Calculated properties

CrO$_{6}$Sc$_{2}$Zn [P1, #1] was studied in r²SCAN+U, where its largest site-resolved magnetic moment equals 1.68 μ_B, its μ$_{0M}$ equals 0.21 T and its energy of the lowest non-ferromagnetic order relative to the ferromagnetic state equals 2 meV per magnetic atom. K$_{3}$Nb$_{4}$O$_{24}$Sr$_{5}$V$_{4}$ [C2, #5] was studied in r²SCAN, where its largest site-resolved magnetic moment equals 1.13 μ_B and its μ$_{0M}$ equals 0.00 T. Within r²SCAN+rVV10, AlInNbSe$_{5}$ [P1, #1] is found to have a largest site-resolved magnetic moment of 0.31 μ_B, a μ$_{0M}$ of 0.00 T, a Fermi-level spin polarization magnitude of 0.00 % and an energy of the lowest non-ferromagnetic order relative to the ferromagnetic state of -9 meV per magnetic atom. Within r²SCAN, MnOV$_{3}$ [P4/mmm, #123] is found to have a largest site-resolved magnetic moment of 3.76 μ_B, a μ$_{0M}$ of 0.40 T, a Fermi-level spin polarization magnitude of 37 % and an energy of the lowest non-ferromagnetic order relative to the ferromagnetic state of -49 meV per magnetic atom. Within r²SCAN+U, NiO$_{5}$Sr$_{4}$ [R$\bar{3}$m, #166] (remark: the magnetic order is undecided) is found to have a largest site-resolved magnetic moment of 1.70 μ_B, a μ$_{0M}$ of 0.15 T and an energy of the lowest non-ferromagnetic order relative to the ferromagnetic state of 0.0 meV per magnetic atom. MoSe$_{6}$V$_{2}$ [P3m1, #156] was studied in r²SCAN+rVV10 (remark: the magnetic order is undecided), where its largest site-resolved magnetic moment equals 1.04 μ_B, its μ$_{0M}$ equals 0.00 T and its energy of the lowest non-ferromagnetic order relative to the ferromagnetic state equals 0.0 meV per magnetic atom. As$_{2}$CaMn$_{2}$ [I4/mmm, #139] was studied in r²SCAN, where its largest site-resolved magnetic moment equals 3.81 μ_B, its μ$_{0M}$ equals 0.00 T and its energy of the lowest non-ferromagnetic order relative to the ferromagnetic state equals -393 meV per magnetic atom. Within r²SCAN, diiron trisulfide [Cc, #9] is found to have a largest site-resolved magnetic moment of 3.35 μ_B, a μ$_{0M}$ of 0.00 T and an energy of the lowest non-ferromagnetic order relative to the ferromagnetic state of -554.6 meV per magnetic atom. Within r²SCAN+U, C$_{2}$FLi$_{2}$MnO$_{7}$ [P$\bar{1}$, #2] is found to have a largest site-resolved magnetic moment of 2.60 μ_B, a μ$_{0M}$ of 0.00 T and an energy of the lowest non-ferromagnetic order relative to the ferromagnetic state of -16.8 meV per magnetic atom. Within r²SCAN+U+rVV10, BiCoMn$_{2}$O$_{6}$ [P4$_{2}$/n, #86] (remark: the magnetic order is undecided) is found to have a largest site-resolved magnetic moment of 3.28 μ_B, a μ$_{0M}$ of 0.44 T, a Fermi-level spin polarization magnitude of 98 % and an energy of the lowest non-ferromagnetic order relative to the ferromagnetic state of -13 meV per magnetic atom. Within r²SCAN+rVV10, Ni2·H2O [Pma2] (remark: the magnetic order is undecided) is found to have a largest site-resolved magnetic moment of 0.94 μ_B, a μ$_{0M}$ of 0.41 T and a Fermi-level spin polarization magnitude of 72 %. Within r²SCAN, GaIr$_{2}$Mn$_{4}$Os [I$\bar{4}$m2, #119] is found to have a largest site-resolved magnetic moment of 3.60 μ_B, a μ$_{0M}$ of 0.00 T, a Fermi-level spin polarization magnitude of 0.00 % and an energy of the lowest non-ferromagnetic order relative to the ferromagnetic state of -202 meV per magnetic atom. Al$_{2}$MnO$_{2}$Ru$_{3}$Zr$_{6}$ [R$\bar{3}$m, #166] was studied in GGA-PBEsol (remark: the magnetic order is undecided), where its largest site-resolved magnetic moment equals 1.51 μ_B, its μ$_{0M}$ equals 0.06 T, its Fermi-level spin polarization magnitude equals 19 % and its energy of the lowest non-ferromagnetic order relative to the ferromagnetic state equals 0.0 meV per magnetic atom. Within r²SCAN+rVV10, Zn2Nb2Se5 [P3] (remark: the magnetic order is undecided) is found to have a largest site-resolved magnetic moment of 1.14 μ_B, a μ$_{0M}$ of 0.04 T, a Fermi-level spin polarization magnitude of 52 % and an energy of the lowest non-ferromagnetic order relative to the ferromagnetic state of 2 meV per magnetic atom. Within r²SCAN+U, CoGaNbO6 [No. 102] is found to have a largest site-resolved magnetic moment of 0.93 μ_B, a μ$_{0M}$ of 0.00 T and an energy of the lowest non-ferromagnetic order relative to the ferromagnetic state of -6 meV per magnetic atom. Within r²SCAN+U, lithium iron sulfate fluoride [P$\bar{1}$, #2] is found to have a largest site-resolved magnetic moment of 3.42 μ_B, a μ$_{0M}$ of 0.00 T and an energy of the lowest non-ferromagnetic order relative to the ferromagnetic state of -3 meV per magnetic atom. Within r²SCAN+U, tungsten(V) oxide [P2/m, #10] is found to have a largest site-resolved magnetic moment of 0.66 μ_B, a μ$_{0M}$ of 0.00 T, a Fermi-level spin polarization magnitude of 0.00 % and an energy of the lowest non-ferromagnetic order relative to the ferromagnetic state of -11.2 meV per magnetic atom. Within r²SCAN, Ge$_{2}$MnNiY [P4/nmm, #129] is found to have a largest site-resolved magnetic moment of 3.60 μ_B, a μ$_{0M}$ of 0.00 T, a Fermi-level spin polarization magnitude of 0.00 % and an energy of the lowest non-ferromagnetic order relative to the ferromagnetic state of -107 meV per magnetic atom. CaFeIn [I4/mmm, #139] was studied in r²SCAN (remark: the magnetic order is undecided), where its largest site-resolved magnetic moment equals 2.96 μ_B, its μ$_{0M}$ equals 0.44 T, its Fermi-level spin polarization magnitude equals 29 % and its energy of the lowest non-ferromagnetic order relative to the ferromagnetic state equals 0.0 meV per magnetic atom. AgCoF$_{5}$ [C2/c, #15] was studied in r²SCAN+U, where its largest site-resolved magnetic moment equals 3.05 μ_B, its μ$_{0M}$ equals 0.00 T and its energy of the lowest non-ferromagnetic order relative to the ferromagnetic state equals -26 meV per magnetic atom. Within r²SCAN+rVV10, ScWAs3 [Cm] (remark: the magnetic order is undecided) is found to have a largest site-resolved magnetic moment of 0.09 μ_B, a μ$_{0M}$ of 0.00 T and a Fermi-level spin polarization magnitude of 3 %. Co4Ni4Pd [Cmcm] was studied in r²SCAN, where its largest site-resolved magnetic moment equals 2.03 μ_B, its μ$_{0M}$ equals 1.26 T, its Fermi-level spin polarization magnitude equals 58 % and its energy of the lowest non-ferromagnetic order relative to the ferromagnetic state equals 60 meV per magnetic atom. Within r²SCAN+rVV10, S$_{2}$SeTi$_{2}$ [Fddd, #70] (remark: the magnetic order is undecided) is found to have a largest site-resolved magnetic moment of 0.45 μ_B, a μ$_{0M}$ of 0.00 T, a Fermi-level spin polarization magnitude of 0.00 % and an energy of the lowest non-ferromagnetic order relative to the ferromagnetic state of -3 meV per magnetic atom. Fe$_{4}$Mn$_{4}$Ti$_{3}$Zr [R3m, #160] was studied in r²SCAN, where its largest site-resolved magnetic moment equals 2.78 μ_B, its μ$_{0M}$ equals 0.74 T and its Fermi-level spin polarization magnitude equals 6 %.